Computed values

Task: estimate the HSE06 on r2SCAN+rVV10 geometries result for Er-doped antipolar orthorhombic Pbca Hf0.5Zr0.5O2 with 6.25% Er on the cation sites and 1.56% charge-compensating O vacancies on the O sites (σ = 0, single SQS configuration, Hf15Zr15Er2O63) (remark: not checked against measurements; 4f levels left out).
Answer: calculated band-gap energy (counting any defect levels) 5.03 eV

Q: What does HSE06 on r2SCAN+rVV10 geometries give for polar orthorhombic (Pca21) Hf0.5Zr0.5O2 with La on 3.12% of the cation sites and Ta on 3.12% of the cation sites (zero stress, single Hf15Zr15LaTaO64 SQS cell, homogeneous polarization switching with polar and spacer layers interchanged) (remark: another path to the same state is lower)?
A: The calculated band-gap energy (at the transition state) is 5.73 eV.

Task: estimate the HSE06 on r2SCAN+rVV10 geometries result for wurtzite Al0.67Sc0.33N with Ge on 12.5% of the cation sites and compensating vacancies on 4.17% of the cation sites (stress-free, one quasi-random Al24Sc16Ge6N48 cell, uniform polarization reversal through the layered hexagonal structure).
Answer: calculated band-gap energy (at the transition state) 3.06 eV

Q: What does HSE06 on r2SCAN+rVV10 geometries give for polar orthorhombic (Pca21) ZrO2 with Si on 6.25% of the cation sites ((001) film at -1% biaxial strain, one quasi-random Zr30Si2O64 cell, lowest unconstrained path found for polarization reversal in 32 formula units)?
A: The calculated band-gap energy (at the transition state) is 5.44 eV.

Task: estimate the HSE06 on r2SCAN+rVV10 geometries result for a (110)-oriented SrTiO3/LaAlO3 perovskite superlattice (1 and 1 cation planes in turn, stress-free, space group Pmma) (remark: not checked against measurements).
Answer: calculated band-gap energy 4.18 eV

Q: What does HSE06 on r2SCAN+rVV10 geometries give for Si:Hf0.5Zr0.5O2 in the antipolar Pbca phase, 6.25 cation% Si (in-plane lattice fixed to the polar phase's (001) plane at 0% biaxial strain, most stable orientation of this phase, one Hf15Zr15Si2O64 special quasirandom structure) (remark: not checked against measurements)?
A: The calculated band-gap energy (counting any defect levels) is 5.31 eV.

Task: estimate the r²SCAN result for tetragonal (P42/nmc) ZrO2 with Gd on 3.12% of the cation sites, Ga on 3.12% of the cation sites and compensating vacancies on 1.56% of the O sites (stress-free, one quasi-random Zr30GdGaO63 cell) (remark: not checked against measurements; 4f levels left out).
Answer: calculated band-gap energy (counting any defect levels) 4.54 eV

Task: estimate the r2SCAN+rVV10 result for a 180° ferroelectric domain wall lying in the (10-10) plane of wurtzite ZnO (zigzag 180° wall with IDB* atomic structure, +5% biaxial strain ⊥ Ps) (remark: not checked against measurements; small changes of the gap are unreliable).
Answer: calculated band-gap energy (of a single domain, on the supercell's k-mesh) 1.25 eV, calculated band-gap energy (with the walls, on the supercell's k-mesh) 1.25 eV, VBM shift relative to a single domain 0.01 eV and conduction-band edge shift relative to a single domain 0.01 eV

Task: estimate the r²SCAN result for Ti:ZrO2 in the antipolar Pbca phase, 9.38 cation% Ti (σ = 0, single SQS configuration, Zr29Ti3O64) (remark: not checked against measurements).
Answer: calculated band-gap energy (counting any defect levels) 3.34 eV

Task: estimate the HSE06 on r2SCAN+rVV10 geometries result for an anatase cell of 12 TiO2 units in which aluminum replaces 4 of the titanium atoms and 2 oxygen atoms are missing (most stable of the configurations tested, unstressed C2/c structure) (remark: not checked against measurements).
Answer: calculated band-gap energy 4.82 eV

Q: What does HSE06 on r2SCAN+rVV10 geometries give for a 6-layer stack of H-MoTe2 in AbA BcB CaC AbA BcB CaC stacking (stacking order: bottom → top, anions: uppercase) (remark: not checked against measurements)?
A: The calculated band-gap energy is 1.23 eV.

Task: estimate the HSE06 on r2SCAN+rVV10 geometries result for wurtzite GaN with In on 50% of the cation sites (stress-free, one quasi-random Ga24In24N48 cell, lowest unconstrained path found for polarization reversal in 48 formula units).
Answer: calculated band-gap energy (at the transition state) 1.67 eV

Q: What does HSE06 on r2SCAN+rVV10 geometries give for polar orthorhombic (Pca21) HfO2 with Ce on 6.25% of the cation sites ((111) film at -2% biaxial strain, one quasi-random Hf30Ce2O64 cell, uniform polarization reversal with oxygen crossing the cation planes, through Pbcm)?
A: The calculated band-gap energy (at the transition state) is 4.00 eV.

Task: estimate the HSE06 on r2SCAN+rVV10 geometries result for polar orthorhombic (Pca21) ZrO2 with Ta on 3.12% of the cation sites and N on 1.56% of the anion sites (stress-free, one quasi-random Zr31TaO63N cell, uniform polarization reversal with oxygen crossing the cation planes, through Pbcm).
Answer: calculated band-gap energy (at the transition state) 4.96 eV

Q: What does GGA-PBEsol give for Ge-doped rocksalt Al0.75Sc0.25N with Ge on 18.8% of cation sites and charge-compensating cation vacancies on 6.25% (σ = 0, single SQS configuration, Al24Sc12Ge9N48) (remark: the same calculation in HSE06 missed its lab check)?
A: The calculated band-gap energy (counting any defect levels) is 1.64 eV.

Task: estimate the HSE06 on r2SCAN+rVV10 geometries result for a 5-layer stack of BN in Ab Ca Bc Ca Ac stacking (stacking order: bottom → top, anions: uppercase) (remark: not checked against measurements).
Answer: calculated band-gap energy 5.55 eV